DFT results

formula, system, theory, remark, result
the aqueous cleavage of the Hf-O bond of Hf(OH)3-OSi(OH)3 (a cluster model of a silicate of Hf) by HF, "3 further explicit waters, etchant at 1 mol/L, a path on which the metal first binds the new group", PBE0-D3(BJ)/SMD//B3LYP-D4, "this method missed its lab check; the metal has fewer neighbors than in many solids, so may react far more easily than its film; the metal may hold too few waters; ωB97M-V's barriers on metals are below measured ones; forms with a further bridge, which can be much lower, were left out", ΔG‡ at 25 °C (maximum rise in G from the reactants or any prior minimum) 54.3 kJ mol⁻¹; base-10 logarithm of the per-bond Eyring rate in s⁻¹ at 25 °C and an etchant concentration of 1 mol L⁻¹ 3.3
monolayer GaS supported on a monolayer of polar α-phase In2Se3, "(2×2)/(√3×√3)R30° supercell, polar layer strained to match, polarization pointing away from GaS on its octahedral side", optB86b-vdW, not checked against measurements, "absolute VBM position (referenced to the vacuum above) -6.245 eV; EC − E_vac,top -5.664 eV"